First-principles data

crystal	symmetry	method	result
CaMg$_4$Ga$_2$ intermetallic	Cmmm	r²SCAN	smallest gallium–gallium separation d$_{min}$ 2.44 angstrom; NN Mg–Ga separation 2.75 angstrom; NN Ca–Ga separation 3.38 angstrom
AuKBr$_2$Cl$_2$	C2/c	r2SCAN+rVV10	elastic stiffness C44 18.2 GPa; elastic stiffness C55 6.2 GPa; elastic stiffness C66 6.1 GPa; elastic stiffness C15 3.3 GPa; elastic stiffness C25 -0.7 GPa; elastic stiffness C35 -1.7 GPa
Tm$_5$Co$_4$Ge$_{10}$ (thulium cobalt germanide)	P4/mbm	r²SCAN	Tm 5d orbital occupancy per atom 2.2; occupied Tm 5d band centre relative to E$_F$ -3.07 eV; Co 3d orbital occupancy per atom 8.0; occupied Co 3d band centre relative to E$_F$ -1.76 eV; Ge 4s orbital occupancy per atom 1.4; occupied Ge 4s band centre relative to E$_F$ -8.84 eV
Ca$_2$PtZn$_2$ intermetallic	C2/m	r²SCAN	spectral reflectance R(λ) at 450 nm 54 %; spectral reflectance R(λ) at 550 nm 55 %; spectral reflectance R(λ) at 633 nm 54 %; spectral reflectance R(λ) at 650 nm 57 %
Ni$_4$SiB	Pnma	r²SCAN	ε″ (interband, 3 eV) 12; ε″ (interband, 5 eV) 8.3
Mn$_3$As$_2$O$_8$	P2$_1$/c	r2SCAN+U	spin splitting between the valence band edges 0.40 eV; opposite-spin conduction band edge above the CBM 0.22 eV
Li$_2$Ca$_3$N$_6$ (lithium calcium nitride)	Pmma	r²SCAN	ε$_1$ at 633 nm -5.4; Im(ε) at 633 nm 5.8
Ta$_2$MnPt$_9$ intermetallic	P4/mmm	r²SCAN	enthalpy of formation -0.7 eV atom⁻¹
C5H8O3S	P-1	r2SCAN+rVV10	S 3p orbital occupancy per atom 1.6; occupied S 3p band centre relative to the VBM -6.61 eV
Y2MgZn7	P-4m2	r²SCAN	ħω_p (intraband, unscreened) 6.02 eV; minimum unscreened plasma energy over polarizations 5.25 eV; ħω of the lowest plasmon 12.82 eV; negative of the ratio of the real to the imaginary part of the permittivity at 633 nm 0.54; solar absorptance of an opaque sample 31 %; luminous transmittance of a 10 nm thick film 37 %
Ce4C2Br5	Immm	r2SCAN+rVV10	mean Ce Bader volume 22.0 Å^3; mean C Bader volume 15.0 Å^3; mean Br Bader volume 34.0 Å^3
Gd$_7$Ti$_8$O$_{26}$ (gadolinium titanium oxide)	P1	r2SCAN+U	electron DOS mass m$_{de}$ 10 mₑ; 300 K effective density of conduction-band states N$_C$ 8.5e+20 cm⁻³; gap to the next-higher conduction band in the same spin channel 0.04 eV; energy separation to the opposite-spin conduction band minimum 0.03 eV; valence-band hole effective mass 27 mₑ; DOS effective mass m*$_{DOS}$ (holes) 8.6 mₑ
CaPdGa$_5$ intermetallic	P4/mmm	r²SCAN	electric field gradient (EFG) V$_{zz}$ at calcium nuclei -0.14 ×10²¹ V/m²; EFG asymmetry parameter η at the Ca site 0.00; magnitude of the Ca quadrupole coupling constant 0.135 MHz; max. NQR freq. (Ca) 0.029 MHz
HfNiSi (hafnium nickel silicide)	Pnma	r²SCAN	shear modulus 115 GPa; E 285 GPa; Poisson's ratio 0.24; ρ$_{calc}$ 10.2 g/cm3; K 184 GPa; universal elastic anisotropy index 0.15
Ca$_2$Au$_4$GaAl$_3$ intermetallic	P-4m2	r²SCAN	absorption cross section per particle volume (C$_{abs}$/V) for a small sphere immersed in water, 400 to 700 nm 24 μm²/μm³; absorption cross section per particle volume (C$_{abs}$/V) for a small sphere immersed in water, 700 to 1350 nm 3.9 μm²/μm³
Y$_2$NiPtGa$_4$ intermetallic	Amm2	r²SCAN	shear modulus 56.2 GPa; E 144 GPa; Poisson's ratio 0.28; ρ$_{calc}$ 8.30 g/cm3; K 105 GPa; universal elastic anisotropy index 0.81